{"formula": "CuPt-ordered Al0.5Ga0.5As", "case": "(11-20) surface plane, 8.1-Å-thick slab", "xc": "PET-OMat-S (machine-learned potential)", "E_surf [J/m2]": 0.6}
{"formula": "tetragonal GaNaTe2", "sg": "I4/mcm", "case": "(101) surface plane, 10.4-Å-thick slab", "xc": "DFT (PBEsol)", "E_surf [J/m2]": 0.4}